DFT results

| crystal | symmetry | system | theory | remark | result |
|---|---|---|---|---|---|
| LiAlVO3 | C2/m | - | DFT-r2SCAN | - | energy of formation -2.7 eV per atom |
| Rb2CoPdCl6 | P-3m1 | - | r2SCAN+U+rVV10 | - | largest atomic moment 2.65 μB; magnetisation 0.00 T; lead of parallel spins over the best other order -24 meV per magnetic atom |
| B2 CoSc | - | (110) slab | DFT-r2SCAN | - | work function 4.2 eV |
| monoclinic CoMnSmSiC | C2/m | double counting: fixed, kelvin: 600 | PBEsol+DMFT at 600 K with a fixed double counting, paramagnetic | 4f levels left out; 4f moments left out | paramagnet's gap by DMFT 0.0 eV; mass enhancement by DMFT 2.2; electronic heat capacity coefficient γ by DMFT, per formula unit 32.5 mJ/(mol K²); paramagnet's largest lasting local moment along one axis by DMFT 1.1 μB; largest instantaneous local moment along one axis by DMFT 2.21 μB |
| tetragonal HgCs2F2 | P4/nmm | - | DFT-r2SCAN | - | volume 29 Å³ per atom |
| trigonal InLiP2Se6 | P-31c | start: r²SCAN | GW (G0W0 from r2SCAN) | - | calculated band gap 2.2 eV |
| Ca5Mn2O8 | Immm | - | DFT-r2SCAN | - | net moment 0.0 μB per atom |
| hexagonal CdPb2F6 | P-62m | - | PBE0 | - | volume 14 Å³ per atom |
| tetragonal Pb5O4S | P4/nmm | - | r2SCAN+rVV10 | - | share of O p in the valence edge 49 % |
| rhombohedral TiSiSe3 | R-3 | - | HSE06+D3 | - | energy of formation -0.9 eV per atom |
| tetragonal PdMnN | P4/mmm | - | DFT-r2SCAN | - | net moment 0.0 μB per atom |
| monoclinic NbNa2KO4 | Pc | - | DFT-r2SCAN | - | density 2.86 g/cm³; energy above competing phases 44 meV/atom; cohesive energy 4.97 eV/atom |